DFT results

Compound, Space group, Case, Theory, Work function [eV], experiment
LuCu, Cmcm, (010) surface, r²SCAN, 3.30, -
Ni3Al2Si2, R-3m, "(01-15) surface, no spin", r²SCAN, 4.63, -
Ta5Nb4Cd3P6S6, P-62m, (0001) surface, r²SCAN, 3.98, -
GdAl, Pbcm, (110) face, r²SCAN, 3.15, -
La6AgSb5, Cmcm, (010) face, r²SCAN, 3.83, -
tetragonal Pt2Si, -, (213) face, r2SCAN+rVV10, 5.22, Pt2Si (I4/mmm): work function 5.6 eV
ordered TiGe0.25Si1.75, I212121, (012) face, r²SCAN, 4.29, -
Pd3Cu21Ag2Au10, C2/m, (001) surface, r²SCAN, 4.72, -
LiCaB9, C2/m, (001) face, r²SCAN, 4.43, -
Dy5AsS5, C2/m, (101) surface, r²SCAN, 2.96, -
Fe6Ga2N, Fm-3m, (111) face, r²SCAN, 4.95, -
YPd, Pm-3m, (110) face, r²SCAN, 3.21, -